Calculated properties

At the vdW-DF2 level, an isolated sheet of CrI3 (chromium triiodide) (#148) (N = 2 layers) shows a valence band maximum below the vacuum level of 5.79 eV. According to HSE, the (11-20) facet of PbSnTe2 (#160) (film thickness 8.8 Å) has a valence band maximum below the vacuum level of 4.84 eV.